Crystal, Space group, Theory, Result
monoclinic Tl3PmY2S6, C2/m, r2SCAN+rVV10, mean electron effective mass 1.00 electron masses
LiGdNiSn, F-43m, r²SCAN, mean electron effective mass 0.79 electron masses
Ca2Rh3Si, P63/mmc, r²SCAN, permittivity at 633 nm (ε1) -2.9; permittivity at 633 nm (ε2) 19
hexagonal TiN, P63/mmc, r²SCAN, nearest neighbours (Ti–N) 2.02 Å
hexagonal Zr3Ti2Ga3, P63/mcm, r²SCAN, absorption of a small sphere in water (400 to 700 nm) 16 μm²/μm³; absorption of a small sphere in water (700 to 1350 nm) 4.6 μm²/μm³
tetragonal HfPd9Ag2, P4/mmm, r²SCAN, elastic constant (C11) 206 GPa; elastic constant (C12) 149 GPa; elastic constant (C13) 146 GPa; elastic constant (C33) 204 GPa; elastic constant (C44) 80.7 GPa; elastic constant (C66) 79.9 GPa
monoclinic La2Ag3Au2, C2/m, r²SCAN, "electrons per atom (filled shells, La 5d) 2.3; band centre from the Fermi level (filled shells, La 5d) -2.47 eV; electrons per atom (filled shells, La 4f) 0.2; band centre from the Fermi level (filled shells, La 4f) -2.64 eV; electrons per atom (filled shells, Ag 4d) 9.8; band centre from the Fermi level (filled shells, Ag 4d) -4.88 eV"
orthorhombic BaAu2VSe4, I222, r2SCAN+rVV10, nearest neighbours (V–Se) 2.36 Å; nearest neighbours (Au–Se) 2.46 Å; nearest neighbours (Ba–Se) 3.36 Å
tetragonal BaPt2Cd4, P42/mnm, r²SCAN, mean Bader charge (Ba) 1.32 e; mean Bader charge (Pt) -1.12 e; mean Bader charge (Cd) 0.23 e
monoclinic Nb6C5O, C2/m, r²SCAN, states at the Fermi level 0.43 per eV per atom
monoclinic TaMo2Se6, C2/m, r2SCAN+rVV10, "electrons per atom (filled shells, Ta 5d) 3.7; electrons per atom (filled shells, Mo 4d) 5.2; band centre from the Fermi level (filled shells, Mo 4d) -3.14 eV; electrons per atom (filled shells, Se 4p) 4.3; band centre from the Fermi level (filled shells, Se 4p) -3.55 eV"
tetragonal Ta2RuAu, I4/mmm, r²SCAN, permittivity at 633 nm (ε1) 0.71; permittivity at 633 nm (ε2) 34
rhombohedral ScMoC2, R-3m, r²SCAN, states at the Fermi level per eV per atom of its element (Sc 3d) 0.21; states at the Fermi level per eV per atom of its element (Mo 4d) 0.91; states at the Fermi level per eV per atom of its element (C 2p) 0.27
NbFeIrPt, I-4m2, r²SCAN, formation energy -0.54 eV per atom
rhombohedral NiBr3, R-3, r2SCAN+U+rVV10, volume 25.3 Å³ per atom
orthorhombic Sr3RhZn, Pmmn, r²SCAN, resistivity times mean free path along worst axis 36.3 ×10⁻¹⁶ Ω m²